Simulation summary

Within LAK on r²SCAN geometries, an In atom (bonded to 6 O; 3.99 Å from the defect) at an O vacancy (charge +2; the missing O was bonded to 1 In, 1 Ga and 1 Zn; nearest metals Zn at 2.2 Å, In at 2.2 Å, Ga at 2.3 Å, Zn at 3.3 Å and In at 3.4 Å) in amorphous In-Ga-Zn oxide (In:Ga:Zn = 4:2:3) (remark: such values missed their lab check, which had only other elements; a learned potential made the glass) is found to have a quadrupole coupling C_Q of ¹¹⁵In of -103 MHz.
the reaction CHC(CH)N* → CHCCH* + N* on Mo(111) was studied in RPBE//rev-vdW-DF2 (remark: not checked against measurements), where its reaction energy (each species adsorbed separately) equals -0.65 eV.
The reaction O-H* + PH3 → O-PH2* + H2 on amorphous SiO2 with 4.1 OH per nm² (1.45 nm² cell) was studied in r²SCAN+rVV10 (remark: one patch of a glass that a learned potential made; the slab has a lower form), where its H-H distance at the transition state (a bond that the reaction forms) equals 1.12 Å, its P-O distance at the transition state (a bond that the reaction forms) equals 1.93 Å, its O-H distance at the transition state (a bond that the reaction breaks) equals 1.14 Å, its P-H distance at the transition state (a bond that the reaction breaks) equals 1.73 Å and its lower bound on the transition state's imaginary frequency equals 1393 cm-1.
Within r²SCAN-D4//ωB97X-D3(BJ), the gas-phase dissociative ionization e⁻ + PH2Et → PHEt + H⁺ + 2 e⁻ (remark: not checked against measurements) is found to have a thermochemical threshold energy at 0 K of 16.91 eV.
Within rev-vdW-DF2, CH adsorbed on Rh(111) precovered with 6.0 CO per nm² (1.01 nm² cell) is found to have a shortest bond from adsorbate C to surface Rh of 1.96 Å and a C-H bond length within the adsorbate of 1.10 Å.
Within LDA on r²SCAN+rVV10 geometries, a freestanding rutile-type TiO2 (P42/mnm) nanosheet with (101) faces and a thickness of 6 cation layers (2×1 slab, coverage of 5 H2O per 50 Å² on each face) (remark: the same calculation in r2SCAN+rVV10 missed its lab check) is found to have a surface energy (mean of both faces, relative to the crystal and free H2O at 0 K) of -1.05 J/m2 and an energy change from the bare film (per H2O taken up, negative if favorable) of -1.509 eV.
wurtzite Zn0.67Mg0.33O alloyed with Sr at 8.33% of the cation sites (stress-free, Zn28Mg16Sr4O48 SQS supercell, one configuration) was studied in r²SCAN+rVV10, where its density equals 4.707 g/cm³, its effective polar phonon frequency (perpendicular to c) equals 415 cm-1 and its effective polar phonon frequency (along c) equals 375 cm-1.
the reaction cyclo[CH(SiCl)CHCHCHCH]* → cyclo[CH(Si)CHCHCHCH]* + Cl* on Si-terminated CoSi2(111) was studied in harmonic transition-state theory on rev-vdW-DF2 (remark: this method missed its lab check on barriers), where its log10 of the forward rate constant in s⁻¹ (200 °C) equals 6.9, its log10 of the forward rate constant in s⁻¹ (300 °C) equals 8.3, its log10 of the forward rate constant in s⁻¹ (400 °C) equals 9.3 and its log10 of the backward rate constant in s⁻¹ (300 °C, per site at unit coverages) equals 7.4.
Within transition-state theory on r²SCAN+rVV10 (no better than guessing on published processes), the initial uptake of tricarbonyl(trimethylenemethane)ruthenium after the inhibitor aniline (100 Pa; a layer with a one-molecule gap in each cell wherever it stays) on bare NiSi(010), in the setting Pnma, whose b is the shortest axis versus amorphous SiO2 with 4.1 OH per nm² (p_precursor = 10 Pa) (remark: this method missed its lab check on sticking probabilities; first steps on ideal surfaces, not a film's selectivity; one patch of a glass that a learned potential made; the reference surface relaxed to a lower form; the slab has a lower form; this approach missed its lab check on selectivity; uptake on NiSi(010) is rough) is found to have a log10 of the uptake rate on NiSi(010) over that on SiO2 (150 °C) of 0.9.
Within r2SCAN, polar orthorhombic (Pca21) ZrO2 with Sc on 6.25% of the cation sites and Nb on 6.25% of the cation sites (stress-free, one quasi-random Zr28Sc2Nb2O64 cell, uniform polarization reversal with the polar and spacer layers swapping roles) (remark: not checked against measurements; another path to the same state is lower) is found to have a switching barrier of 65.8 meV per formula unit.
perovskite-phase CaSnO3 (unstressed Pnma phase) was studied in r²SCAN+rVV10 (remark: not checked against measurements), where its effective coordination number of Sn equals 6, its largest displacement of Sn from its ideal site equals 0.00 Å and its largest displacement of O from its ideal site equals 0.62 Å.
adsorbed RuCl2(CO)3 + adsorbed H → adsorbed RuCl(CO)3 + adsorbed HCl on Al-terminated RuAl(100) was studied in rev-vdW-DF2 (remark: this method missed its lab check; only an estimate, as no saddle converged), where its activation barrier from the separately adsorbed reactants equals 1.83 eV.
Within HSE06 ΔSCF, an O atom (bonded to 3 Al at 1.77 to 1.94 Å; 4.7 Å from the defect's centre; 3.6 Å into the amorphous Al2O3 from the interface) at an O vacancy with added 2 H (charge +4; 0.1 Å into the amorphous InGaZn4O7 from the interface) in a stack of amorphous InGaZn4O7 with an amorphous Al2O3 overlayer (remark: atoms' shifts narrowly missed their lab check; one small model of the interface; includes a wider rearrangement of the stack; the passivant doesn't stay bonded at the defect) is found to have a core-level O 1s binding-energy shift (relative to the same atom without the defect) of 1.81 eV.
A H interstitial defect neighboring a C-on-Si antisite in 4H-SiC (4H polytype, charge +1, on the Si site with 4 C at 1.88 to 1.89 Å, atom: Si with 4 C at 1.87 to 1.98 Å, 3.1 Å from the defect) was studied in r2SCAN, where its Bader charge of Si (ground state) equals 2.70 e and its change in the Bader charge of Si (from the perfect crystal) equals -0.04 e.
Within r²SCAN+rVV10, Al0.67Sc0.33N with 8.33% cation-site Ga doping in the layered-hexagonal (h-BN-type) phase, layers held planar (stress-free, Al28Sc16Ga4N48 SQS supercell, one configuration) is found to have an effective coordination number of N of 4.5 and a mean bond length of N of 2.017 Å.
a single gas-phase pair of neutral Xe and Ir atoms (spin-polarized (unrestricted), lowest state found) was studied in scalar-relativistic r²SCAN, where its expectation value of S² (0.4 Å apart) equals 0.77, its expectation value of S² (0.45 Å apart) equals 0.76, its expectation value of S² (0.5 Å apart) equals 0.76, its expectation value of S² (0.6 Å apart) equals 3.77, its expectation value of S² (0.7 Å apart) equals 0.75 and its expectation value of S² (0.8 Å apart) equals 0.76.
Within ωB97M-V//ωB97X-D3(BJ), gas-phase bond cleavage in CuCl2⁻ yielding CuCl + Cl⁻ (remark: not checked against measurements; the double hybrid and the other functionals disagree) is found to have a dissociation energy at 0 K of 3.15 eV.
Within ωB97M-V/C-PCM//B3LYP-D4, the aqueous oxidation of the Ge-Ge bond of GeH(GeH3)(OH)-GeH3 (a cluster model of germanium) by H2O2 (3 further explicit waters, etchant at 1 mol/L, an alternative to the lowest path found, one-step oxidation) (remark: this method missed its lab check; probably too high, as this functional overestimates saddles with a long O-O bond; ωB97M-V's barriers for Ge and SiGe are far above those from measured etch rates) is found to have a Gibbs energy barrier at 25 °C (largest rise from the reactants or any minimum reached first) of 159.3 kJ/mol.
Within r2SCAN, an In atom (bonded to 5 O; 2.63 Å from the defect) at an O vacancy (charge 0; the missing O was bonded to 3 In; nearest metals In at 1.8 Å, In at 2.0 Å, In at 2.6 Å, Ga at 3.4 Å and Ga at 4.0 Å) in non-crystalline In–Ga–Zn oxide with [In]:[Ga]:[Zn] = 1:2:1 (remark: not checked against measurements; a learned potential made the glass; includes a lasting rearrangement of the glass; with the core hole its sign may differ) is found to have an initial-state In 1s binding-energy shift (relative to its element's mean in the defect-free film) of 0.52 eV and an initial-state In 1s binding-energy shift (relative to the same atom without the defect) of 0.59 eV.
the gas-phase reaction COF2 → COF + F was studied in CCSD(T)//PBE0-D3(BJ), where its bond dissociation enthalpy at 298 K equals 502.9 kJ/mol.
a 3-atom Mo cluster on bare Si0.5Ge0.5(100), with buckled dimers (p(2×2)) was studied in r²SCAN+rVV10 (remark: this method missed its lab check; reactions weren't searched for, so a lower one may exist), where its energy of a form that breaks surface bonds, relative to the lowest intact form equals -0.34 eV.
A Ga atom (neighbours O at 1.82, 1.84 and 1.84 Å; nearest metal Ga at 3.16 Å; 1.8 Å from the defect) with the most spin in its sphere at an O vacancy (charge +1; the missing O was bonded to 1 In and 2 Ga; nearest metals Ga at 1.8 Å, In at 2.1 Å, Ga at 2.6 Å, Ga at 3.4 Å and Ga at 3.7 Å) in non-crystalline In–Ga–Zn oxide with [In]:[Ga]:[Zn] = 2:3:1 was studied in LAK on r²SCAN geometries (remark: not checked against measurements; a learned potential made the glass; the isotropic part lacks core polarization; this form is never the stable one in HSE06), where its isotropic ⁶⁹Ga hyperfine coupling equals 944 MHz, its principal ⁶⁹Ga hyperfine value (smallest in size) equals 893 MHz, its principal ⁶⁹Ga hyperfine value (middle in size) equals 895 MHz and its principal ⁶⁹Ga hyperfine value (largest in size) equals 1044 MHz.
H at an interstitial site in amorphous Ga-Zn oxide (Ga:Zn = 5:1 at. ratio) (+1 charge state, hydroxyl O coordinated to Ga (2.06 Å), Zn (2.07 Å) and Ga (2.25 Å), H 2.24 Å from its second-nearest O) was studied in r2SCAN (remark: a learned potential made the glass; this method's wavenumbers just missed their lab check), where its harmonic O-H stretch wavenumber equals 3662 cm-1, its O-H bond length equals 0.971 Å and its Bader charge of H equals 0.57 e.
Within HSE06 on r²SCAN+rVV10 geometries, wurtzite Al0.67Sc0.33N alloyed with Ga at 16.7% of the cation sites ((0001) film, +2% biaxial strain, one Al24Sc16Ga8N48 SQS, lowest-barrier unconstrained switching path found, 48 f.u.) (remark: not checked against measurements) is found to have a switching barrier of 59.9 meV per formula unit.
Within LDA, Si-doped wurtzite AlN with Si on 6.25% of cation sites and charge-compensating vacancies on 2.08% of cation sites (fully relaxed, single Al44Si3N48 SQS, single domain) (remark: not checked against measurements) is found to have an elastic constant C11 of 384 GPa, an elastic constant C12 of 138 GPa, an elastic constant C13 of 108 GPa, an elastic constant C33 of 359 GPa and an elastic constant C44 of 112 GPa.
Within HSE06 on r²SCAN geometries, an O atom (bonded to 2 In and 2 Ga; 3.81 Å from the defect) at an O vacancy (charge +2; the missing O was bonded to 4 In; nearest metals In at 2.0 Å, In at 2.2 Å, In at 2.5 Å, Ga at 3.2 Å and In at 3.5 Å) in non-crystalline In-Ga oxide of metal composition In:Ga = 1:2 (remark: such values missed their lab check; a learned potential made the glass; includes a lasting rearrangement of the glass) is found to have a quadrupole coupling C_Q of ¹⁷O of 3.44 MHz.
Within rev-vdW-DF2, solid Zr(C11H19O4)2(OtBu)2 (C11H19O4 has SMILES CC(C)(C)OC(=O)C=C([O-])OC(C)(C)C) (molecular crystal, sp. gr. P-1, Z_prim = 4, one ordered configuration of the disordered crystal) is found to have a mean Zr-O bond length of 2.100 Å, a shortest intermolecular C-H contact of 2.70 Å, a shortest intermolecular H-H contact of 2.15 Å and a shortest intermolecular O-H contact of 2.46 Å.
the gas-phase reaction MgCl(NHtBu) → MgCl + NHtBu was studied in a collision-limit estimate on CCSD(T)//PBE0-D3(BJ) (remark: not checked against measurements), where its log10 of an upper bound on the high-pressure rate constant in s⁻¹ (200 °C) equals -17.7, its log10 of an upper bound on the high-pressure rate constant in s⁻¹ (300 °C) equals -11.3 and its log10 of an upper bound on the high-pressure rate constant in s⁻¹ (400 °C) equals -6.9.
Within transition-state theory on rev-vdW-DF2//r²SCAN+rVV10, the reaction N-H* + Ru(tmm)(CO)3 → N-Ru(CO)3(tmm·H)* (Ru(tmm)(CO)3 = tricarbonyl(trimethylenemethane)ruthenium) at a full inhibitor layer of acetylacetone (enol) (bound by Hacac + NH2* → C5H7O2* + NH3; 3.4 per nm²) on NH2/NH-terminated amorphous Si3N4 (4.3 NH2/nm², 4.3 NH/nm²) (surface cell area 1.16 nm², p = 10 Pa) (remark: not checked against measurements; from a constrained structure, not a true saddle; its edge-sharing tetrahedra may be unusually reactive; one patch of a glass that a learned potential made; the slab has a lower form; with estimated vibrations) is found to have a log10 of the rate constant of the reaction from the adsorbed state in s⁻¹ (250 °C) of -25.4.
Within r²SCAN+rVV10//rev-vdW-DF2, CH3N(CH)CCHN(CH2)CH2 adsorbed on Ni-terminated δ-Ni2Si(100) (axes b < a < c) (remark: the same calculation in rev-vdW-DF2 missed its lab check) is found to have a formation energy (against CH4(g), NH3(g) and H2(g)) of 8.25 eV.
Within LAK on r²SCAN geometries, an O atom (bonded to 2 Ga and 2 Zn at 1.89 to 2.13 Å) in amorphous InGaZnO4 quenched at 3 K/ps (no defects, quench #3) (remark: such values missed their lab check; a learned potential made the glass) is found to have a quadrupole coupling C_Q of ¹⁷O of 2.39 MHz.
Within r2SCAN, a Zn atom (bonded to 4 O at 1.84 to 2.08 Å) in non-crystalline In–Ga–Zn oxide with [In]:[Ga]:[Zn] = 2:1:3 (no defects, quench #2) (remark: such values missed their lab check; a learned potential made the glass) is found to have a quadrupole coupling C_Q of ⁶⁷Zn of -25.8 MHz and a field-gradient asymmetry η of 0.84.